First-principles data

Task: estimate the r²SCAN result for CsRbSeF6 (space group P3m1).
Answer: ab-plane effective electron mass 1.4 m0 and conduction-band effective mass along c 8.9 m0

Task: estimate the r²SCAN+U result for MgNiCo3O8 (space group #166).
Answer: ab-plane effective electron mass 4.3 m0

Q: What does r²SCAN give for Ce3WN6 (space group #36)?
A: The conduction-band effective mass along c is 50 m0.

Q: What does r²SCAN+rVV10 give for C15H13N3OS2 (space group #2)?
A: The electron effective mass at 12° from the normal to the bc plane is 1.9 m0, the electron effective mass at 13° from the b axis is 5.9 m0 and the me* (14° from c*) is 14 m0.

Q: What does r²SCAN give for β-Cu2P2O7?
A: The effective electron mass in the b direction is 4.1 m0, the electron effective mass at 19° from the normal to the bc plane is 9.5 m0 and the electron effective mass at 19° from the c axis is 32 m0.

Q: What does r²SCAN+rVV10 give for La4N2Te3 (space group Pnma)?
A: The conduction-band effective mass along c is 0.71 m0, the effective mass of electrons along the crystallographic a axis is 0.78 m0 and the effective electron mass in the b direction is 0.93 m0.

Task: estimate the r²SCAN+rVV10 result for Rb2MgSiS4 (space group Fddd).
Answer: effective mass of electrons along the crystallographic a axis 0.32 m0, effective electron mass in the b direction 0.36 m0 and conduction-band effective mass along c 0.40 m0

Q: What does r²SCAN+rVV10 give for LiCl2 (space group #2)?
A: The electron effective mass at 24° from [111] is 0.68 m0 and the electron effective mass at 24° from the normal to the bc plane is 23 m0.

Task: estimate the r²SCAN result for Ca5Si2As6 (space group Pbam).
Answer: conduction-band effective mass along c 0.11 m0, effective electron mass in the b direction 0.16 m0 and effective mass of electrons along the crystallographic a axis 0.60 m0

Q: What does r²SCAN give for Zn3Al2Se6 (space group R3)?
A: The ab-plane effective electron mass is 0.19 m0 and the conduction-band effective mass along c is 0.17 m0.

Task: estimate the r²SCAN result for InIr2O6 (space group #11).
Answer: me* (5° from c*) 1.7 m0, effective electron mass in the b direction 4.1 m0 and me* (5° from [100]) 16 m0

Task: estimate the r²SCAN+U result for BaVF5 (space group #15).
Answer: effective mass of electrons along the crystallographic a axis 26 m0 and effective electron mass in the b direction 32 m0

Task: estimate the r²SCAN+rVV10 result for Tl2U2HfSe6 (space group #12).
Answer: effective electron mass in the b direction 0.21 m0, effective mass of electrons along the crystallographic a axis 0.46 m0 and me* (⊥ ab) 3.8 m0

Q: What does r²SCAN+U give for jarosite (KFe3(SO4)2(OH)6)?
A: The ab-plane effective electron mass is 3.3 m0.

Task: estimate the r²SCAN result for Cs2KMn(CN)6 (space group #14).
Answer: effective electron mass in the b direction 34 m0, electron effective mass at 9° from the c axis 36 m0 and electron effective mass at 9° from the normal to the bc plane 44 m0

Task: estimate the r²SCAN result for BaCaB2O5 (space group #14).
Answer: me* (3° from [100]) 0.45 m0, effective electron mass in the b direction 0.53 m0 and me* (3° from c*) 0.59 m0